First-principles data

amorphous HfO2 with 6.7×10¹⁴ OH/cm², inhibitor layer of hexamethyldisilazane (bound by SiMe3(NHSiMe3) + H* → SiC3H9* + SiC3H11N), 1.19 nm² supercell; HSE06-D3(BJ)//r2SCAN+rVV10 (remark: r2SCAN+rVV10 missed its lab check on layers' densities and losses; one patch of a glass that a learned potential made; this layer may not form); saturation uptake per unit area, until sites run out or further molecules gain over 0.5 eV less than the first 2.5 molecules per nm²
gaseous RuMe(CO), name: carbonyl(methyl)ruthenium; ωB97X-D3(BJ); Hirshfeld atomic charge of Ru 0.34 e; total Hirshfeld charge of the methyl group -0.18 e; charge on the carbonyl ligand from Hirshfeld population analysis -0.16 e; Hirshfeld spin population ρ_spin(Ru) 1.00; Hirshfeld spin population on CH₃ 0.00; spin population (Hirshfeld) of coordinated CO 0.00
interstitial C at the coincidence interface of Al3Sc(111) with two sheets of graphene, most stable site, one solute atom per 0.87 nm², matched at 3:16 surface cells, rotated by 30°, graphene strained by 1.8% and 1.8%; r2SCAN+rVV10 (remark: an idealized interface, with no sites tried inside the graphene); d_min(C-Al) at the C solute 2.05 Å; d_min(C-Sc) at the C solute 2.13 Å; net Bader charge of the C solute -3.22 e; Hirshfeld magnetic moment of the C solute 0.00 μB; V_Voronoi of the C solute 9.2 Å³
α-quartz SiO2, C in an interstitial position, spin-polarized, total moment 0 μB at charge state +2 and 1 μB at charge state +1; HISS (remark: the same atoms are lower as another defect; one charge is never the lowest (negative U)); generalised configuration coordinate offset ΔQ between the +2 and +1 charge states 9.16 amu^½ Å; ΔR_max between charge states +2 and +1 1.16 Å
gas-phase reaction V(NEtMe)4 → V(NHMe)(NEtMe)3 + C2H4; ωB97M-V//PBE0-D3(BJ) (remark: not checked against measurements); ΔH^‡(298 K), single step 272.6 kJ/mol; Δ‡G (one step, 298 K, 1 bar) 274 kJ/mol; Δ‡G (one step, 500 K, 1 bar) 275 kJ/mol; Δ‡G (one step, 700 K, 1 bar) 275 kJ/mol
amorphous phase of In-Ga-Zn-O with 1:1:2 cation stoichiometry, In atom (bonded to 6 O at 2.06 to 2.44 Å), defect-free, melt-quenched sample 4; LAK on r2SCAN geometries (remark: such values missed their lab check, which had only other elements; a learned potential made the glass); ¹¹⁵In quadrupolar coupling constant C_Q 209 MHz
β-phase Si3N4(0001) covered by 6.0 OH and 6.0 NH per nm², reaction O-H* + butanal → O-(butanal·H)*, in-plane cell area 1.50 nm², pressure of the gas 10 Pa; transition-state theory on HSE06-D3(BJ)//r2SCAN+rVV10 (remark: r2SCAN+rVV10 missed its lab check on sticking probabilities; an unconfirmed saddle; the product can fall back, so it assumes a further step that takes 1 s; the slab has a lower form; with estimated vibrations); log10 of the net turnover frequency in s⁻¹ at 150 °C, neglecting competing reactions -5.3; log10 of the net turnover frequency in s⁻¹ at 250 °C, neglecting competing reactions -7.1; log10 of the net turnover frequency in s⁻¹ at 350 °C, neglecting competing reactions -8.3; log10 of the net turnover frequency in s⁻¹ at 450 °C, neglecting competing reactions -9.1
gaseous Bi(vinyl)3, name: trivinylbismuth; ωB97M-V//ωB97X-D3(BJ); energy change of the cation on relaxation from the neutral geometry -0.51 eV
Nb2N (P-31m, #162), vacancy-assisted Al migration, substitutional on the Nb site, paired with V_Nb; PBEsol on r2SCAN geometries (remark: not checked against measurements; activation energies built on it missed their lab check); activation energy for migration within the (001) plane 3.07 eV; upper bound on the migration barrier for three-dimensional diffusion 3.44 eV; peak energy of the highest impurity–vacancy exchange step, measured from the most strongly bound impurity–vacancy pair 1.34 eV
Σ57(774)[1-10] STGB in bcc Nb; RPBE (remark: the same calculation in r2SCAN missed its lab check); σ_GB (grain boundary energy) 1.192 J/m^2
reaction Rh(CH2CHCHCH2)(Cp)* → Rh(CH2CHCHCH2)* + (Cp)* on Rh(211); r2SCAN+rVV10//rev-vdW-DF2 (remark: this method puts whole depositions too far uphill; the slab's lower magnetic state isn't used); Δ_rE for separately adsorbed species -1.19 eV
Br-substituted AlN(0001) (1.0 NH2 replaced per nm², top Al initially 75% NH2-capped and 25% NH3-capped), reaction NH2(surface) + 1/2 Br2(g) → Br(surface) + 1/2 N2(g) + H2(g), 1.00 nm² surface cell; rev-vdW-DF2//r2SCAN+rVV10 (remark: not checked against measurements; the polar slab has an unscreened field); mean reaction energy between zero coverage and this coverage -0.47 eV
polar o-HfO2 co-doped on the cation sublattice with La (6.25%) and Nb (6.25%), cell and ions relaxed to zero stress, single Hf28La2Nb2O64 SQS cell; r2SCAN+rVV10 (remark: not checked against measurements); orientationally averaged ε_∞ 4.84
Ge4Se3S (P-1), As on S's site, an ordered alloy, in the growth that favours it most, with chemical potentials relative to the elements of -0.16 eV for As and -0.6 eV for S; r2SCAN+rVV10 with HSE06 band edges (remark: not checked against measurements); formation energy at the VBM for charge state +1 1.23 eV; formation energy at the VBM for charge state 0 1.20 eV; formation energy at the VBM for charge state -1 1.24 eV; defect formation energy E^f for a mid-gap Fermi level 0.51 eV
gas-phase reaction Zr(N(CH3)2)4 → Zr(CH3NCH2)(N(CH3)2)2 + HN(CH3)2; ωB97M-V//PBE0-D3(BJ) (remark: this method missed its lab check on main-group barriers; the saddle lies below the separated products); ΔH‡_298 (single step) 149.2 kJ/mol
CCHCHO + O → CCHCO + OH reaction with all species adsorbed on Ru(0001); r2SCAN+rVV10//rev-vdW-DF2 (remark: not checked against measurements); Δ_rE for separately adsorbed species 0.56 eV